Simulation summary

crystal	space group	case	theory	remark	result	experiment
beta-Ga2O3	C2/m	Zn on Ga's site, on the 4i site with 4 O neighbours at a mean 1.85 Å	r²SCAN with HSE06 band edges + a polaron self-interaction correction	the host's gap may be too narrow; this method missed its lab check	acceptor ionization energy (-/0) 1.47 eV; (-/0) thermodynamic transition level below the conduction band edge 2.72 eV	Ga2O3 (β, C2/m): defect level above the valence band 0.79 eV (film, for Zn, deep acceptor, Zn on Ga site, Mg-Zn co-doped, optical absorption)
4H-silicon carbide	-	Pd<sub>Si</sub>, in its lowest form at each charge	DD-r²SCAN	not checked against measurements	(0/+) thermodynamic transition level above the valence band edge 1.13 eV; pressure coefficient of the energy separation from the VBM up to the (+1/0) level 5 meV/GPa; pressure coefficient of the (+1/0) transition level relative to the conduction band, as depth below the CBM -2 meV/GPa	-
rutile MgF2	P42/mnm	interstitial Cl	r²SCAN with HSE06 band edges	a lower state may be missing; the host's gap may be too narrow	(-/+) thermodynamic transition level above the valence band edge 3.27 eV; (-/+) thermodynamic transition level below the conduction band edge 6.20 eV	-
niobium atom replacing tungsten next to a missing selenium atom in a free-standing 2H-WSe<sub>2</sub> monolayer	-	-	HSE06	depends on the cell's size; such values missed their lab check	(0/+) thermodynamic transition level above the valence band edge -0.27 eV; donor ionization energy (0/+) 2.34 eV; vacuum-referenced (+1/0) charge transition level -5.74 eV	-
ferroelectric orthorhombic hafnium oxide	-	N<sub>i</sub>	G₀W₀@r²SCAN + r²SCAN relaxation energies	a lower state may be missing; the host's gap may be too narrow; not converged with the cell's size; not checked against measurements	(0/+) thermodynamic transition level above the valence band edge 2.48 eV; acceptor ionization energy (-/0) 2.74 eV	-
sapphire (alumina)	-	O<sub>i</sub>, net spin 1 μB at charge +1 and 0 μB at charge 0	HSE06	-	(0/+) thermodynamic transition level above the valence band edge 1.23 eV; donor ionization energy (0/+) 6.89 eV	-
Al<sub>3</sub>YN<sub>4</sub>	Cm, No. 8	Ru<sub>Al</sub>, an ordered alloy, on the 2a site with 4 N neighbours at a mean 1.95 Å	G₀W₀@r²SCAN + r²SCAN relaxation energies	less sure for a partly filled d or f shell; the host's gap may be too narrow; not converged with the cell's size; not checked against measurements	(+/2+) thermodynamic transition level above the valence band edge 1.02 eV; (0/+) thermodynamic transition level above the valence band edge 2.03 eV	-
W substitutional at the Si site of freestanding single-layer WSi<sub>2</sub>N<sub>4</sub>	-	-	dielectric-dependent range-separated hybrid r²SCAN	such values missed their lab check	(0/+) thermodynamic transition level above the valence band edge 0.71 eV; donor ionization energy (0/+) 2.55 eV; vacuum-referenced (+1/0) charge transition level -5.08 eV; acceptor ionization energy (-/0) 2.46 eV; (-/0) thermodynamic transition level below the conduction band edge 0.80 eV; vacuum-referenced (0/-1) charge transition level -3.33 eV	-
silicon carbodiimide nitride	Aea2, No. 41	B<sub>N</sub>, on the 8b site with 1 C neighbours at a mean 1.21 Å	r²SCAN with HSE06 band edges	the host's gap may be too narrow	(+/2+) thermodynamic transition level above the valence band edge 1.24 eV; (+/2+) thermodynamic transition level below the conduction band edge 4.53 eV; (0/+) thermodynamic transition level above the valence band edge 2.90 eV; donor ionization energy (0/+) 2.87 eV; acceptor ionization energy (-/0) 3.69 eV; (-/0) thermodynamic transition level below the conduction band edge 2.08 eV	-
ordered In<sub>0.125</sub>Al<sub>0.875</sub>N	Cm, No. 8	Sn<sub>Al</sub>, an ordered alloy, on the 2a site with 4 N neighbours at a mean 1.91 Å	HSE06	a lower state may be missing; the host's gap may be too narrow; this method missed its lab check	(-/+) thermodynamic transition level above the valence band edge 4.03 eV; (-/+) thermodynamic transition level below the conduction band edge 0.52 eV	-
wurtzite AlN	P63mc	interstitial C, net spin 1 μB at charge -1 and 0 μB at charge -2, in a metastable form at charge -1	r2SCAN	this method missed its lab check	(2-/-) thermodynamic transition level above the valence band edge 3.76 eV; (2-/-) thermodynamic transition level below the conduction band edge 1.15 eV	-
IGZO	P2/m, No. 10	V<sub>O</sub>–V<sub>O</sub>, with its cations ordered, in its lowest form at each charge	DD-r²SCAN	its two charges lie on unlike sites or axes; not checked against measurements	(0/2+) thermodynamic transition level above the valence band edge 3.44 eV; pressure coefficient of the energy separation from the VBM up to the (+2/0) level -52 meV/GPa; pressure coefficient of the (+2/0) transition level relative to the conduction band, as depth below the CBM 75 meV/GPa	-